Q: What does DFT (PBE) give for HfGeO₄ (hafnium germanate) (P4̄m2, no. 115) (remark: doubtful: the cell is unstable against strain in DFT)?
A: The stiffness matrix element C11 is 238.8 GPa, the stiffness matrix element C12 is 259.6 GPa, the stiffness matrix element C13 is 72.76 GPa, the stiffness matrix element C33 is 179.0 GPa and the stiffness matrix element C44 is -663.7 GPa.